Computed values

CoNi7Ge4 (space group Pm), neutral Ni vacancy (site 5 of 7), 24-atom cell, from the pure elements | DFT (r2SCAN) | formation energy E_f: 0.6 eV
I2Mg2Se, tellurium on the selenium site (Te_Se) in a sheet, 1 of 7 replaced | MACE-MPA-0 (machine-learned potential) | substitution energy E_sub: 0.8 eV
CdMgTe5Zn3, slab cut parallel to the (010) plane, thickness: approx. 9 Å, indexing: ordered cell | hybrid DFT (HSE06) | electron affinity χ: 3.1 eV
AgSnY (space group P63mc) | hybrid DFT (HSE06) (remark: doubtful: it includes the strain energy of another functional's geometry) | E_form: -0.7 eV/atom
cubic Laves phase Al2La, tin on the aluminum site (Sn_Al), 1 of 32 replaced | DFT (r2SCAN) | density of states within about 0.4 eV of the Fermi energy: 0.509 states/eV per atom
Al3As4In3N2 (space group P3m1), germanium on the arsenic site (Ge_As) (site 3 of 4), 1 of 12 replaced | HISS | density of states within about 0.4 eV of the Fermi energy: 0.093 states/eV per atom
Rh3SiY2(10-10) (space group P63/mmc), 4.7 Å thick layer | hybrid DFT (HSE06) | density of states within about 0.2 eV of the Fermi energy: 0.569 states/eV per atom
ordered Ge0.75Si0.25 (space group P21/m) | DFT (PBEsol) | E_form: 0.0 eV/atom
HfMgSn2 (space group R-3m) | MS-PBEl (remark: doubtful: it includes the strain energy of another functional's geometry) | E_form: -0.2 eV/atom
Bi4Ti(0 0 1) (space group C2/c), 9.0 Å thick layer | hybrid DFT (HSE06) | calculated energy gap: 0.0 eV
Ag2AsSe3 (space group Imm2) | DFT (r2SCAN) | density of states within about 0.2 eV of the Fermi energy: 0.431 states/eV per atom
BaBi2NiO12SrTe2 (space group R3) | SevenNet-l3i5 (machine-learned potential) | B0: 77 GPa